Formula, Space group, Functional, Result
Ti2NbSb2, Cmc21, r²SCAN, electronic density of states at the Fermi level N(E_F) 0.79 per eV per atom
InVBr4, C2/m, HSE, calculated lowest direct bandgap 1.72 eV